Simulation summary

In(CN2)F (Pmmm) / HSE06 / static dielectric constant: 10
Na5SiP3 (C2/m) / r2SCAN / density: 2.08 g/cm³ / energy above competing phases: 29 meV/atom / cohesive energy: 2.76 eV/atom
K2OSeCl4 (P4mm) / r2SCAN / density: 2.37 g/cm³ / energy above competing phases: -12 meV/atom / cohesive energy: 2.96 eV/atom
NaOH·H2O (Pna21) / r2SCAN / largest coupling of a longitudinal thickness vibration: 2.3 % / largest longitudinal piezoelectric strain coefficient: 12.4 pC/N / largest longitudinal piezoelectric stress coefficient: 0.27 C/m² / largest transverse coefficient e31,f of a clamped film: 0.59 C/m² / largest longitudinal piezoelectric voltage coefficient: 95.9 mV m/N / largest harvesting figure e31,f²/ε: 2.3 GPa
HgMoO4 (C2/c) / the Bethe-Salpeter equation (on r²SCAN's bands) / binding energy of the lowest singlet exciton by the Bethe-Salpeter equation: 0.483 eV / height of the first bright exciton above the lowest singlet: 176 meV / total oscillator strength of the first bright exciton: 0.35 per nm³ / best-polarised oscillator strength of the first bright exciton: 1.1 per nm³ / height of the lowest singlet exciton above the lowest triplet: 215.2 meV
K5Ti3O6F5 (P21/m) / r²SCAN+rVV10 / density: 3.27 g/cm³ / energy above competing phases: 20 meV/atom / cohesive energy: 5.31 eV/atom
Na3VO4 (Pmn21) / r2SCAN / largest coupling of a longitudinal thickness vibration: 12.8 % / largest longitudinal piezoelectric strain coefficient: 22.1 pC/N / largest longitudinal piezoelectric stress coefficient: 0.65 C/m² / largest transverse coefficient e31,f of a clamped film: 0.74 C/m² / largest longitudinal piezoelectric voltage coefficient: 329.2 mV m/N / largest harvesting figure e31,f²/ε: 10.3 GPa
Lu3InGe4O14 (R-3m) / r2SCAN / formation energy: -2.6 eV/atom
NiAs-type ScTe (P63/mmc) / PBEsol / phonon-limited resistivity at 300 K along the best direction: 34.92 μΩ cm / ratio of the highest to the lowest resistivity by direction: 1.60 / phonon-limited resistivity at 77 K by Ziman's formula: 8.07 μΩ cm / rise of the phonon-limited resistivity with temperature at 300 K: 0.36 % per K / Drude lifetime of the electrons at 300 K: 10.1 fs / plasma energy in PBEsol: 3.23 eV
Pd5B2 (C2/c) / r2SCAN / net magnetic moment: 0.0 μB/atom
ThHfTe4I4 (C2) / r²SCAN+rVV10 / density: 6.30 g/cm³ / energy above competing phases: 49 meV/atom / cohesive energy: 3.84 eV/atom
TiNbCu (I4mm), element: Cu / r²SCAN+rVV10 / field gradient Vzz at Cu: -3.24 10²¹ V/m² / asymmetry η of the gradient at Cu: 0.00 / quadrupole coupling of ⁶³Cu: 17.24 MHz / quadrupole resonance frequency of ⁶³Cu: 8.62 MHz